When NbWSi4 (Cmmm) is calculated with r²SCAN, the frequency of the lowest Γ-point optical mode (negative values denote imaginary frequencies) is 171.8 1/cm.
When TiAl (γ, tetragonal, P4/mmm) is measured, the density is 3.84 g/cm³. When tetragonal TiAl intermetallic (P4/mmm) (superlattice period 3 + 3) is calculated with GGA-PBEsol, the density is 3.799 g/cc, the average distance from each atom to its closest neighbor is 2.803 Å, the lattice parameter along the a axis is 2.803 Å, the unit-cell parameter c is 12.49 Å, the average bond length from Al to its 12 closest atoms is 2.858 Å and the average bond length from Ti to its 12 closest atoms is 2.843 Å.